Calculated properties

Calculations on ScGa2AlO6 (space group R3) with GLLB-SC (remark: doubtful) yield a hole mass (harmonic mean over directions) of 1.216 m_e.
Calculations on tetragonal Pb₄BeSSe₄ (space group I4mm) with DFT (PBE) yield a hole mass (harmonic mean over directions) of 0.464 m_e.